Calculated properties

| Crystal | Symmetry | Method | Birefringence magnitude | Refractive index (RI) | measured |
|---|---|---|---|---|---|
| α-CsCl | Pm-3m | PBE0, of the electrons alone, at long wavelengths | 0.000 | 1.623 | refractive index = 1.712 (at 300 nm) |
| wolframite-type InVO4 | P2/c | r2SCAN, of the electrons alone, at long wavelengths | 0.194 | 2.478 | - |
| sodium erbium tetrafluoride | I41/amd, no. 141 | PBE0, of the electrons alone, at long wavelengths | 0.020 | 1.448 | NaErF4 (hexagonal, P-6): refractive index = 1.482 (in the basal plane) |
| Ni2FeSbO6 | R3, no. 146 | HSE06, on the structure from r2SCAN+U, of the electrons alone, at long wavelengths | 0.026 | 2.179 | - |
| AlSb | F-43m | r2SCAN, of the electrons alone, at long wavelengths | 0.000 | 3.194 | refractive index = 3.4 (zincblende, 300 K) |
| Sr2MnHfO6 | I4/m, no. 87 | HSE06, on the structure from r2SCAN, of the electrons alone, at long wavelengths | 0.004 | 2.211 | - |
| InPS4 | I-4, no. 82 | HSE06, of the electrons alone, at long wavelengths | 0.051 | 2.181 | refractive index = 2.3963 (at 546 nm, in the basal plane) |
| barium metaniobate | Pmma, no. 51 | HSE06, of the electrons alone, at long wavelengths | 0.258 | 2.193 | - |